wurtzite zinc oxide [P63mc, No. 186], V_{Zn}-N_{O} complex, charge +1, C1 symmetry, local vibrational mode: the highest of 3, mainly a stretch of O-N | r²SCAN (remark: the defect's name may not fit its relaxed structure) | fractional contribution of the defect's nitrogen atom to the kinetic energy of the mode: 0.52 | squared amplitude of the normalised mass-weighted eigenvector on one O atom at a distance of 1.24 Å from the defect N: 0.48 | inclination to the c axis of the motion of the nitrogen atom in the defect: 75 °
otherwise clean GaAs(110), strained by +3.0% in its plane, reaction H* + H* → H2(g) (recombinative desorption) at two bonded surface atoms (Ga-H and As-H), 1.44 nm² cell | HSE06-D3(BJ)//r2SCAN+rVV10 (remark: r2SCAN+rVV10 missed its lab check on barriers; a higher saddle may lie on the way) | activation energy Ea: 1.47 eV | Ea,rev (from adsorbed products): 1.33 eV
bare Ni(111) surface, ordered monolayer of the carboxylic acid C11H5F17O2 (R-COOH → RCOO* + ½ H2, R = 1H,1H,2H,2H-perfluorodecyl), 2.75 molecules/nm², 1 per cell | rev-vdW-DF2 (remark: not checked against measurements) | monolayer formation energy per molecule from the uncoated substrate and the vapor (negative values favorable): -1.40 eV | ΔE_rxn per unit area (vs uncoated surface + gas, negative if exothermic): -3.8 eV/nm² | bare-surface work function Φ0: 5.36 eV
aluminum nitride [P63mc, No. 186], (10-10) cleavage with Sn replacing Al atoms at the fracture plane, hexagonal wurtzite, tin sheet concentration 1.62 atoms per nm² or 1 for every 4 primitive 2D cells, uncharged cell, split between atomic planes spaced 1.79 Å, each surface exposing both Al and N | r²SCAN (remark: not checked against measurements; may depend on the slab's thickness) | change in relaxed cleavage energy per tin atom (energy of segregation from the crystal to the cleaved surface, negative means embrittlement): -3.32 eV | relative change in relaxed work of separation with respect to the pure crystal: -17.8 % | Griffith work of fracture after relaxation (both fracture surfaces together): 3.98 J m-2
aqueous conversion of [Ni(C3H4N2)3(H2O)3]²⁺ (octahedral, triplet, ligand bound by 3 ring N, protonated at ring N ×3) to [Ni(C3H4N2)3(H2O)]²⁺ (square planar, singlet, ligand bound by 3 ring N, protonated at ring N ×3), balanced by liquid water; ligand, in any protonation state: imidazole | ωB97M-V/SMD//B3LYP-D4 with no outer waters (remark: not checked against measurements) | standard free energy change ΔG° at 25 °C: 73.0 kJ/mol
Si-Si bond cleavage by aqueous HF2⁻ at SiH2-SiH2 in the SiH2(SiH2)5 ring cluster model of amorphous silicon, associative pathway, 3 additional explicit waters, etchant concentration 1 mol/L | r2SCAN-D4/SMD//B3LYP-D4 (remark: this method missed its lab check) | free energy of activation ΔG_act (25 °C, max. rise from reactants or any prior minimum): 95.1 kJ/mol | per-bond log10 TST rate (rate in s⁻¹) for 1 M etchant at T = 25 °C: -3.9
rock salt Al0.75Sc0.25N with P on 4.17% of the anion sites, no applied stress, one SQS realization with cell contents Al36Sc12P2N46 | GGA-PBEsol (remark: the same calculation in HSE06 missed its lab check) | calculated bandgap (counting any defect levels): 0.95 eV
the reaction CoCp2(g) + 2 Si2Cl6(g) + H2(g) → CoSi(s) + 3 SiCl4(g) + 2 CpH(g) | r2SCAN+rVV10//rev-vdW-DF2 (remark: this method missed its lab check, putting depositions too far uphill) | ΔEel for the reaction: -1.61 eV | free energy change of the reaction at 200 °C, 1 bar of each gas: -2.10 eV | free energy change of the reaction at 300 °C, 1 bar of each gas: -2.21 eV | free energy change of the reaction at 400 °C, 1 bar of each gas: -2.32 eV